Computed values

Formula  System  Method  Remark  Result
the reaction Ru(CF3C(O)CC(CF3)O)(hfac)(CO)2* → Ru(hfac)(CO)2* + CF3C(O)CC(CF3)O* on Ru(0001)  hfac: hexafluoroacetylacetonate  rev-vdW-DF2  close to its periodic image, so may depend on the cell's size  breaking Ru-O bond distance at the TS 3.07 Å; ν_imag of the transition state (magnitude, slab frozen) 42 cm⁻¹; transition-state net Bader charge of the adsorbate -2.35 e; ZPE correction to the forward barrier 0.00 eV
homolytic cleavage of the S–I bond in gaseous SI  -  r²SCAN-D4//ωB97X-D3(BJ)  not checked against measurements  energy required to break the bond at T = 0 K 2.37 eV